r²SCAN+U run on MgZn2Ti3O8 (C2/m) finished: electron band mass = 1.70 m_e
r²SCAN+rVV10 run on CuC3N2H4Cl3 (P-1) finished: electron effective mass at 11° from [111̄] = 5.4 m_e, electron effective mass at 24° from [111] = 14 m_e
r2SCAN run on Ge₂As₂O₇ (P1̄) finished: mean Ge Bader volume = 7.8 Å^3, mean As Bader volume = 17.9 Å^3, mean O Bader volume = 16.5 Å^3
r²SCAN+U+rVV10 run on VFr₂Cl₅ (P4/mmm) finished: ΔE_f = -1.92 eV per atom